Simulation summary

When the band of the Hf-Cl stretch of Cl bonded to Hf and W (one mode per cell) at the reacting site after the step HfCl4 → HfCl3* + Cl* on bare W(110) (1.1 nm² cell) is calculated with rev-vdW-DF2 (remark: the product may have lower forms), the mean bond length ⟨r⟩ of the stretching bonds is 2.433 Å.

When Zn_Hf near the a-HfO2/a-InGa3Zn2O8 interface (a-HfO2 side, 1.0 Å from interface 1, site with 5 O nearest neighbors) is calculated with r2SCAN (remark: one site in one model; involves a charge at which the stack's own anions bond to each other; not converged with the cell's size; the same calculation in HSE06 missed its lab check), the effective correlation energy U for defect charge q = -1 is -0.69 eV.

When an O atom (neighbours Ga at 1.93 Å (which has 3 O), Ga at 1.93 Å (6 O), In at 2.19 Å (6 O); 3.29 Å from the defect) at an O vacancy with one H 3.2 Å away (charge -1; as H on metal; the missing O was bonded to 3 In and 1 Ga; the metals nearest to the vacant site are Ga at 1.7 Å, In at 1.8 Å, In at 2.5 Å, Ga at 3.6 Å and Ga at 3.7 Å) in amorphous indium-gallium oxide (1:1 In:Ga) is calculated with LAK ΔSCF on r²SCAN geometries (remark: not checked against measurements; a learned potential made the glass; metals trap two of the electrons, and in HSE06 such forms are almost never as stable as charge +1; without the cell's charged background, about 0.2 eV higher per unit of positive charge), the core-electron binding energy shift ΔCEBE of O 1s from the O mean in the defect-free film is -0.67 eV.

We ran PBEsol on r²SCAN geometries on the recoil ejection of N from the surface of pristine TiN(100) after an uptake of 8.4 O atoms nm⁻² (N recoil perpendicular to and away from the surface, site 2.26 Å below the outermost atom, 3 N–Ti surface bonds, cell area 0.71 nm², 0 K) (remark: not checked against measurements) and found that its ΔE for removal of neutral N to infinity (all atoms frozen) is 7.98 eV.

When a P-on-Si substitution neighboring a Be-on-Si substitution in 4H-SiC (space group P6_3mc) (energetically preferred configuration in each charge state) is calculated with HSE06 (remark: not checked against measurements), the relaxation volume in charge state 0 is -3.0 Å³, the formation energy sensitivity to equibiaxial tensile strain in the (001) plane for the defect with charge 0, ∂E_form/∂ε is 93 meV/%, the strain sensitivity of the defect formation energy under [100] uniaxial tensile stress, signed minimum over orientations (q = 0) is 21 meV/% and the dE_f/dε for uniaxial stress ∥ [100] (ε > 0 in tension, q = 0, max. over orientations) is 46 meV/%.

We ran HSE06 on r²SCAN geometries on an O atom (bonded to 2 In and 2 Ga; to 1 In and 2 Ga without the defect; 3.64 Å from the defect) at an O vacancy holding one H (charge -1; as H on metal; the missing O was bonded to 2 In and 1 Ga; nearest metals In at 1.6 Å, Ga at 1.8 Å, In at 2.5 Å, Ga at 3.1 Å and Ga at 3.3 Å) in amorphous indium-gallium oxide (1:2 In:Ga) (remark: such values missed their lab check; a learned potential made the glass; metals trap two of the electrons, and in HSE06 such forms are almost never as stable as charge +1) and found that its ¹⁷O QCC (C_Q) is -3.46 MHz.

We ran LAK on r²SCAN geometries on an O atom (bonded to 1 In and 2 Ga; 3.34 Å from the defect) at an O vacancy (charge +2; the missing O was bonded to 2 Ga and 1 Zn; nearest metals Zn at 2.2 Å, In at 2.5 Å, Ga at 2.7 Å, Ga at 3.0 Å and Zn at 3.2 Å) in a-InGaZnO (In:Ga:Zn = 2:3:1) (remark: such values missed their lab check; a learned potential made the glass) and found that its ¹⁷O QCC (C_Q) is 4.49 MHz.

We ran PBEsol on r²SCAN geometries on an extra Ni atom in densified amorphous SiO2 (mean over cells' lowest sites) (remark: not checked against measurements; the glass is a bond-switching model; this method may prefer other sites) and found that its E(+1/0) - E_VBM is 3.22 eV and its E(0/-1) - E_VBM is 4.35 eV.